DFT results

Within PET-MAD-S 1.6 (machine-learned potential), CaWF6 (Fm-3m) is found to have a bulk elastic modulus of 63 GPa.
Within mBEEF, a Ga_Cu center (site 1 of 2) in Cu3PSe4 (Pmn21) (1 in 12) is found to have a calculated highest occupied to lowest unoccupied eigenvalue gap of 0.022 eV.
Within PBEsol+DMFT, Pd3NiSb8 (R-3) is found to have a largest local d moment surviving at long times in the paramagnet of 0.028 Bohr magnetons, a highest instantaneous on-site magnetic moment of the d electrons of 0.999 Bohr magnetons and a quasiparticle mass enhancement of 1.025.
Within PBEsol, the (11-20) surface plane of delafossite SmCuO2 (3.6 Å film) (remark: doubtful) is found to have an average DOS within approximately ±0.2 eV of the Fermi level of 2.063 states/eV per atom.